* Al₂O₆SrZr (space group I4̄2m): r2SCAN calculated min. direct gap 3.275 eV
* ordered Hf₀.₅Zr₀.₂₅Ti₀.₂₅O₂ (space group I4̄), (100) in-plane biaxial strain of +2.4%: PBEsol lattice parameter c 10.61 Å, calculated density 7.749 g/cm^3, mean nearest-neighbour (NN) spacing 1.970 Å, shortest Ti–neighbor distance in the first coordination shell 1.823 Å, maximum first-shell bond length around titanium 1.904 Å
* GaInMgO₄ (space group R3m): PBEsol frequency of the lowest Γ-point optical mode (negative values denote imaginary frequencies) 98.27 1/cm, direction-averaged optical dielectric constant 4.013, static refractive index n(0) averaged over directions 2.003, birefringence (ne − no) -0.054
* ordered Hf₀.₅Ti₀.₅VO₄ (space group Cm), (010) in-plane biaxial strain of +2.4%: PBEsol lattice parameter a 10.80 Å, b-axis length 3.792 Å, lattice parameter c 7.655 Å, calculated density 5.196 g/cm^3, mean nearest-neighbour (NN) spacing 1.861 Å, shortest Hf–neighbor distance in the first coordination shell 1.986 Å